Computed values

DFT-r2SCAN gives CaCo4B4 (calcium cobalt boride) (P4_2/n, no. 86) an incompressibility of 207 GPa.

DFT-r2SCAN predicts that the Lu-Ni-Al compound LuNiAl (P-62m, no. 189) has an incompressibility of 109 GPa.

DFT-r2SCAN gives BaIr2AsP (I4mm, no. 107) an incompressibility of 101 GPa.

DFT-r2SCAN gives LiEu2IrO6 (lithium europium iridium oxide) (P2_1/c, no. 14) an incompressibility of 114 GPa.

DFT-r2SCAN predicts that the Zr-Au compound Zr2Au (C2/m, no. 12) has an incompressibility of 122 GPa.

DFT-r2SCAN predicts that the Ba-Pt-Zn compound Ba3Pt2Zn4 (C2/m, no. 12) has an incompressibility of 42 GPa.

DFT-r2SCAN predicts that NaSr2AlP3 (C2/m) has an incompressibility of 50 GPa.

DFT-r2SCAN predicts that ZnAl5S8 (F-43m) has an incompressibility of 93 GPa.

r2SCAN+rVV10 predicts that C6H4BrHgNO2 (C2/c, no. 15) has an incompressibility of 18 GPa.

DFT-r2SCAN predicts that HgMo6S8 (mercury molybdenum sulfide) (R-3, no. 148) has an incompressibility of 70 GPa.

DFT-r2SCAN predicts that the Sr-Mg-In-Al compound Sr2Mg3In4Al (P-4m2, no. 115) has an incompressibility of 41 GPa.

DFT-r2SCAN predicts that ZrMoB3 (zirconium molybdenum boride) (Cmcm, no. 63) has an incompressibility of 274 GPa.

r2SCAN+rVV10 gives TiSnS3 (titanium tin sulfide) (Pnma, no. 62) an incompressibility of 36 GPa.

DFT-r2SCAN predicts that NdRh2B2C (I4/mmm, no. 139) has an incompressibility of 207 GPa.

DFT-r2SCAN predicts that Ag2SbBS4 (Pmn2_1, no. 31) has an incompressibility of 60 GPa.

DFT-r2SCAN gives SrYCuSi3 (Fmmm) an incompressibility of 84 GPa.

DFT-r2SCAN gives Ca2CrN2 (calcium chromium nitride) (C2/m, no. 12) an incompressibility of 88 GPa.

DFT-r2SCAN predicts that the Ca-Mg compound Ca2Mg7 (R-3m, no. 166) has an incompressibility of 33 GPa.

DFT-r2SCAN gives ordered Hf0.5Zr0.5Ge2 (Amm2, no. 38) an incompressibility of 119 GPa.

DFT-r2SCAN predicts that YSc2Pt9 (P4/mmm) has an incompressibility of 205 GPa.

DFT-r2SCAN gives CaBe2As2 (calcium beryllium arsenide) (P-3m1, no. 164) an incompressibility of 75 GPa.

DFT-r2SCAN predicts that the Sc-Rh-Zn compound ScRh2Zn (Fm-3m, no. 225) has an incompressibility of 169 GPa.

DFT-r2SCAN predicts that the Nb-Ru-Rh-Zn compound NbRuRhZn (F-43m, no. 216) has an incompressibility of 235 GPa.

DFT-r2SCAN predicts that the Sr-Ag-Zn compound Sr4Ag3Zn (Pmm2, no. 25) has an incompressibility of 29 GPa.

r2SCAN+U gives spinel CdCr2O4 (Fd-3m) an incompressibility of 186 GPa.

DFT-r2SCAN predicts that the Hf-Zr-Zn compound Hf2ZrZn6 (P6/mmm, no. 191) has an incompressibility of 120 GPa.

r2SCAN+U predicts that Sc3CrO6 (R-3) has an incompressibility of 191 GPa.

r2SCAN+rVV10 gives WMo3Te2Se4S2 (P3m1, no. 156) an incompressibility of 51 GPa.

DFT-r2SCAN gives ScIr2Zn (P4/mmm) an incompressibility of 201 GPa.

r2SCAN+rVV10 predicts that C12H16AgBF4N4O2 (P-4, no. 81) has an incompressibility of 15 GPa.

r2SCAN+rVV10 gives Sr2CdAs2 (Cmc21) an incompressibility of 45 GPa.

DFT-r2SCAN gives CoPt9Cu2 (P4/mmm) an incompressibility of 245 GPa.